Computed values

Q: What does r2SCAN+rVV10 on r2SCAN geometries give for cleavage through a sheet of Ti on Ir sites in the (111) plane of Ir (Fm-3m) (3.91 Ti per nm² or 1 per 4 primitive cells of the plane, neutral cell, cut between atomic planes 2.22 Å apart) (remark: not checked against measurements)?
A: The change in unrelaxed cleavage energy per Ti atom with respect to the pristine crystal is 0.48 eV, the maximum traction under rigid separation (estimated at the r2SCAN peak-traction opening) is 45.5 GPa and the relative shift of the maximum traction from the pure-crystal value, estimated at the opening of maximum traction in r2SCAN is 0.9 %.